DFT results

alpha-quartz SiO2, B-for-Si substitution paired with a Mg-for-Si substitution, charge state -1, C1 symmetry | HSE06 at r2SCAN's lattice | average B–O bond length over 3 bonds to the defect B: 1.358 Å